Computed values

PdSO4 (C2/c); HSE; calculated band gap: 3.16 eV
YPaO4 (P4/mmm); DD-r2SCANH with spin-orbit coupling; calculated band gap: 4.62 eV